First-principles data

ZrSnNa2S4 in P2/m
functional: PET-OMAD-S (machine-learned potential)
remark: without LO-TO splitting
top zone-centre optical mode: 291 cm^-1